Computed values

With r²SCAN, we obtain for one hydrogen atom at an oxygen vacancy site in amorphous InGaZnO4 with a low density of 5.24 g/cm³ (Ga–H–Ga bridge in charge state -1, bonds of 1.64 and 1.84 Å, min. H···O separation 2.67 Å) (remark: a learned potential made the glass; this method's wavenumbers just missed their lab check) a highest harmonic vibrational frequency of H of 1584 cm^-1 and a q_Bader(H) of -0.46 e.